First-principles data

vdW-DF-C09 run on Cu3C (space group P6_322, No. 182) finished: compression modulus = 169 GPa
HSE06 run on ScAlIn (space group F-43m, No. 216) finished: compression modulus = 65 GPa